Computed values

[DFT-r2SCAN] Ta3Mo3C4N2 (P2): average distance between N and its 6 nearest neighbours = 2.217 Å, average distance between C and its 6 nearest neighbours = 2.218 Å
[DFT-r2SCAN] tetragonal ScCoBN (P4/nmm), (100)-oriented surface, d_slab = 6.6 Å: E_surf = 2.58 J/m^2
[DFT-HSE06] Sn2Si4C5Ge (P2), neutral Si interstitial, 24-atom cell: calculated widest gap in the density of states around EF = 0.488 eV, calculated highest occupied to lowest unoccupied eigenvalue gap = 0.488 eV
[DFT-PBEsol] Cs4CdFeF8 (Cmmm): longitudinal wave velocity of the polycrystalline aggregate = 3.194 km s⁻¹, polycrystalline transverse sound velocity = 1.628 km s⁻¹, ΘD (elastic) = 200.5 K
[DFT-r2SCAN] rhombohedral GeSb2S4 (R3m), point defect H_i×, 28 atoms per supercell, pure elements as reference (remark: doubtful: it includes the strain energy of another functional's geometry): formation energy = 0.61 eV
[HSE06+D3] NbSe2H (R3m): atomic volume = 16.6 Å^3/atom
[DFT (LDA)] monoclinic PtNb2S4Se2 (C2/m): DOS within ~0.2 eV of EF = 0.191 states/eV per atom
[PET-OMat-S (machine-learned potential)] orthorhombic Ir5Al (Cmmm), point defect Fe_Ir (site 1 of 3), 1-in-30 replacement: energy of substitution = 0.23 eV
[DFT-r2SCAN] L12 TiCo3, point defect Re_Co, 16.7% Re substitution: DOS within ~0.4 eV of EF = 0.893 states/eV per atom, spin polarization near EF = -48.66 %, net μ_spin per cell = 6.071 Bohr magnetons, largest single-site spin moment (m_max) = 1.760 Bohr magnetons
[MACE-MPA-0 (machine-learned potential)] Mn5Co6Si (Immm), (001) surface, 5.9 Å film: E_surf = 2.05 J/m^2
[DFT-r2SCAN] tetragonal Pt2PdNi6 (P4_2/mnm), point defect Zn_Pd, 1-in-4 replacement: DOS within ~0.4 eV of EF = 1.022 states/eV per atom, spin polarization near EF = -68.93 %, largest single-site spin moment (m_max) = 0.868 Bohr magnetons
[DFT-HSE06] orthorhombic nickel molybdate (Cmcm), (110)-oriented surface, d_slab = 9.4 Å: valence band maximum below the vacuum level = 6.32 eV
[DFT-HSE06] hexagonal Mg3YSc3 (P6_3/m), (0001)-oriented surface, d_slab = 5.2 Å: DOS within ~0.2 eV of EF = 1.422 states/eV per atom
[HSE03] trigonal cesium hexafluoroplatinate(IV) (P-3m1), (11-20)-oriented surface, d_slab = 6.2 Å: calculated energy band gap = 4.57 eV
[DFT-HSE06] trigonal YCu3P2 (P-3m1), (11-20)-oriented surface, d_slab = 3.9 Å: calculated energy band gap = 0.90 eV
[DFT-r2SCAN] SiGe17C2 (Cm), close pair: DOS within ~0.4 eV of EF = 0.068 states/eV per atom, energy change ΔE on forming the pair from isolated defects = 0.370 eV
[DFT-PBEsol] Y2Fe3Al (P63/mmc): atomic volume = 15.9 Å^3/atom
[PET-OMat-S+D3(BJ) (machine-learned potential)] monoclinic scandium oxyiodide (C2/m), sheet, 1L: cleaving energy = 0.26 J/m^2
[DFT-r2SCAN] LaFe2Si (R-3m), (11-20) surface, 6.1 Å film: DOS within ~0.2 eV of EF = 0.873 states/eV per atom, spin polarization near EF = -32.55 %, largest single-site spin moment (m_max) = 2.704 Bohr magnetons
[HISS] tetragonal Cs2NiBr5 (I4mm), (100)-oriented surface, d_slab = 11.3 Å: calculated energy band gap = 1.09 eV
[DFT-r2SCAN] RbNaPb2As2 (P3m1), (11-20) surface, 8.5 Å film: valence band maximum below the vacuum level = 3.40 eV
[DFT-r2SCAN] tetragonal TiTaGe (I4/mmm), point defect V_Ta×, 30 atoms per supercell, pure elements as reference: formation energy = 1.43 eV
[DFT (LDA)] rhombohedral RbScS2 (R-3m), (11-20)-oriented surface, d_slab = 9.5 Å: E_surf = 0.69 J/m^2
[DFT-PBEsol] monoclinic CdZn5O6 (Cm): atomic volume = 12.5 Å^3/atom